Computed values

## PrP5 (space group P21/m), at 600 K
r2SCAN meta-GGA results
κ_lat (a axis): 2.2 W/m-K
lattice contribution to the b-axis thermal conductivity: 3.8 W/m-K
c-axis lattice thermal conductivity: 3.2 W/m-K

## orthorhombic SrMg2MoN4 (space group Pmn21, orthorhombic), for T = 600 K
r2SCAN meta-GGA results
lattice thermal conductivity: 4.1 W/m-K
k_L (no isotope scattering): 4.1 W/m-K
κ_L at 100 nm grain size: 2.8 W/m-K
phononic thermal diffusivity: 1.6 mm²/s
constant-volume heat capacity: 2.60 MJ/(m³ K)
heat-capacity-weighted mean anharmonic linewidth relative to frequency (%): 2.9

## tetragonal AgAlGeS4 (space group I-4, tetragonal), for T = 600 K
r2SCAN meta-GGA results
κ_L along a in a single 100 nm grain: 0.80 W/m-K
lattice contribution to the thermal conductivity along b within one grain of size 100 nm: 0.80 W/m-K
lattice thermal conductivity κ_L of an individual 100 nm crystallite along the c axis: 0.92 W/m-K

## monoclinic Zn2InAsO6 (space group C2/c, monoclinic), holes
HSE06 with spin–orbit coupling results
peak τ-scaled power factor σS²/τ at 300 K: 18 ×10¹⁰ W/(m K² s)
peak τ-scaled power factor σS²/τ at 600 K: 26 ×10¹⁰ W/(m K² s)
peak τ-scaled power factor σS²/τ at 900 K: 28 ×10¹⁰ W/(m K² s)